First-principles data

Formula & Theory & Remark & Calculated gate dielectric bandgap [eV] \\
\hline
4H-SiC with an amorphous SiZrO4 overlayer & dielectric-dependent PBE0 & a learned potential made the glass & 7.31 \\
4H-SiC with an amorphous Sc0.6Ti0.4O1.24N0.31 overlayer & dielectric-dependent PBE0 & a learned potential made the glass & 4.02 \\
4H-SiC with an amorphous Ho0.7Si0.3O1.65 overlayer & dielectric-dependent PBE0 & a learned potential made the glass; 4f levels left out & 6.37 \\
GaN with an amorphous Ho0.6Al0.4O1.5 overlayer & dielectric-dependent PBE0 & a learned potential made the glass; 4f levels left out & 6.14 \\